DFT results

119Sn Mössbauer spectroscopy of Sc<sub>4</sub>Sn<sub>3</sub> (space group #220) was studied in r2SCAN, where its isomer shift (IS) at the Sn site relative to CaSnO<sub>3</sub> or SnO<sub>2</sub> equals 1.84 mm/s, its Sn quadrupole splitting equals -0.47 mm/s, its electric field gradient V<sub>zz</sub> at Sn equals 5.62 ×10²¹ V/m² and its EFG asymmetry parameter η at the Sn site equals 0.00. 119Sn Mössbauer spectroscopy of MnFe<sub>2</sub>SnC (space group #12) was studied in r2SCAN, where its isomer shift (IS) at the Sn site relative to CaSnO<sub>3</sub> or SnO<sub>2</sub> equals 1.61 mm/s, its Sn quadrupole splitting equals -0.54 mm/s, its electric field gradient V<sub>zz</sub> at Sn equals 6.29 ×10²¹ V/m² and its EFG asymmetry parameter η at the Sn site equals 0.52. 119Sn Mössbauer spectroscopy of Ba<sub>2</sub>GaSnSe<sub>5</sub> (space group #36) was studied in r2SCAN+rVV10, where its isomer shift (IS) at the Sn site relative to CaSnO<sub>3</sub> or SnO<sub>2</sub> equals 2.67 mm/s, its Sn quadrupole splitting equals 0.49 mm/s, its electric field gradient V<sub>zz</sub> at Sn equals -5.78 ×10²¹ V/m² and its EFG asymmetry parameter η at the Sn site equals 0.34. Within r2SCAN, 119Sn Mössbauer spectroscopy of Sc<sub>2</sub>Ti<sub>2</sub>Sn<sub>2</sub>O (space group #139) is found to have an isomer shift (IS) at the Sn site relative to CaSnO<sub>3</sub> or SnO<sub>2</sub> of 1.76 mm/s, a Sn quadrupole splitting of 0.22 mm/s and an electric field gradient V<sub>zz</sub> at Sn of -2.50 ×10²¹ V/m². Within r2SCAN, 119Sn Mössbauer spectroscopy of Y<sub>6</sub>In<sub>5</sub>Sn (space group #71) is found to have an isomer shift (IS) at the Sn site relative to CaSnO<sub>3</sub> or SnO<sub>2</sub> of 2.00 mm/s, a Sn quadrupole splitting of -0.28 mm/s, an electric field gradient V<sub>zz</sub> at Sn of 3.21 ×10²¹ V/m² and an EFG asymmetry parameter η at the Sn site of 0.52. Within r2SCAN, 119Sn Mössbauer spectroscopy of YMg<sub>2</sub>Sn (space group #123) is found to have an isomer shift (IS) at the Sn site relative to CaSnO<sub>3</sub> or SnO<sub>2</sub> of 1.81 mm/s, a Sn quadrupole splitting of -1.36 mm/s, an electric field gradient V<sub>zz</sub> at Sn of 16.4 ×10²¹ V/m² and an EFG asymmetry parameter η at the Sn site of 0.00. 119Sn Mössbauer spectroscopy of Ca<sub>5</sub>SnTe<sub>6</sub> (space group #12) was studied in r2SCAN+rVV10, where its isomer shift (IS) at the Sn site relative to CaSnO<sub>3</sub> or SnO<sub>2</sub> equals 3.85 mm/s, its Sn quadrupole splitting equals 0.01 mm/s, its electric field gradient V<sub>zz</sub> at Sn equals -0.085 ×10²¹ V/m² and its EFG asymmetry parameter η at the Sn site equals 0.83. Within r2SCAN, 119Sn Mössbauer spectroscopy of Pt<sub>7</sub>InSn<sub>2</sub>Bi<sub>2</sub> (space group #139) is found to have an isomer shift (IS) at the Sn site relative to CaSnO<sub>3</sub> or SnO<sub>2</sub> of 1.91 mm/s, a Sn quadrupole splitting of 1.58 mm/s, an electric field gradient V<sub>zz</sub> at Sn of -19.1 ×10²¹ V/m² and an EFG asymmetry parameter η at the Sn site of 0.00.